{"compound": "Zn2InPN4", "space_group": "Pmn2_1", "system": "In 3d5/2 core level", "method": "hybrid DFT (HSE06)", "binding energy EB (E_VBM = 0) [eV]": 440.62}
{"compound": "CrB-type yttrium monosilicide", "method": "DFT (r2SCAN)", "one-dimensional r.m.s. amplitude of vibration of yttrium atoms at 298 K [Å]": 0.069, "one-dimensional r.m.s. amplitude of vibration of silicon atoms at 298 K [Å]": 0.075}
{"compound": "Hg2As3Br", "space_group": "C2/c", "method": "r²SCAN + SOC", "remark": "The undoped crystal's own electrons and holes change the coefficient by 10 μV/K or more up to 10¹⁸ per cm³ at 900 K, and the second set's often at heavier doping and lower temperature too. Those values hang on the gap, and on giving electrons and holes the same relaxation time. r2SCAN usually makes a gap too narrow. HSE06 gives these bands a gap of 1.45 eV", "undoped electrical conductivity over relaxation time along the best-conducting direction at 600 K [×10¹⁸ per Ω m s]": 0.00014, "undoped electrical conductivity over relaxation time along the best-conducting direction at 900 K [×10¹⁸ per Ω m s]": 0.012, "undoped σ/τ along the second-best conducting axis at 600 K [×10¹⁸ per Ω m s]": 9.7e-05, "undoped σ/τ along the second-best conducting axis at 900 K [×10¹⁸ per Ω m s]": 0.0082, "undoped σ/τ along the least conducting axis at 600 K [×10¹⁸ per Ω m s]": 7.8e-05, "undoped σ/τ along the least conducting axis at 900 K [×10¹⁸ per Ω m s]": 0.0075}
{"compound": "NaLi2AsO4", "space_group": "Pmn21", "method": "DFT (r2SCAN)", "maximum polar-mode LO frequency ωLO [1/cm]": 898}